Simulation summary

Mg₂Al (space group Pnma, no. 62)
functional: r2SCAN
ρ: 2.064 g/cm^3
mean nearest-neighbor separation: 2.908 Å
unit-cell parameter a: 7.625 Å
unit-cell parameter b: 3.055 Å
c: 10.45 Å
shortest Al nearest-neighbor distance: 2.874 Å

Sn₇Si₂C₃ (space group P3m1, no. 156)
functional: r2SCAN
ρ: 5.891 g/cm^3
mean nearest-neighbor separation: 2.352 Å
unit-cell parameter a: 3.311 Å
c: 27.41 Å
mean first-shell distance ⟨R⟩ for the Sn site: 2.856 Å

Zn₄Cu₃ (space group I4/mmm, no. 139)
functional: PBEsol
ρ: 8.529 g/cm^3
mean nearest-neighbor separation: 2.510 Å
unit-cell parameter a: 2.992 Å
c: 19.66 Å
mean first-shell distance ⟨R⟩ for the Zn site: 2.689 Å

SbNi₈CuSn₂ (space group P3m1, no. 156)
functional: r2SCAN
ρ: 9.684 g/cm^3
mean nearest-neighbor separation: 2.526 Å
unit-cell parameter a: 4.162 Å
c: 10.20 Å
mean distance between the antimony site and the 8 closest atoms: 2.525 Å